First-principles data

1. amorphous SiO2 with 4.1 OH per nm², reaction O-H* + Ru(EtCp)2 → O-Ru(EtCp)* + EtCpH (Ru(EtCp)2 = bis(ethylcyclopentadienyl)ruthenium) at a full inhibitor layer of trimethoxy(propyl)silane (bound by Si(nPr)(OMe)3 + H* → SiC5H13O2* + CH4O; 2.8 per nm²), less one molecule per cell,, 1.45 nm² cell, gas at 10 Pa: transition-state theory on HSE06-D3(BJ)//r²SCAN+rVV10 (remark: not checked against measurements; one patch of a glass that a learned potential made; the slab has a lower form; with estimated vibrations) Arrhenius activation energy of the reaction from the adsorbed state (250 °C) 2.60 eV, log10 of the rate constant of the reaction from the adsorbed state in s⁻¹ (250 °C) -14.0, log10 of the reverse rate constant in s⁻¹ (250 °C) 5.8, Arrhenius activation energy of desorption of the gaseous product (250 °C) 1.04 eV, log10 of the rate constant of desorption of the gaseous product in s⁻¹ (250 °C) 7.7, log10 of the reaction probability per collision (250 °C) -25.2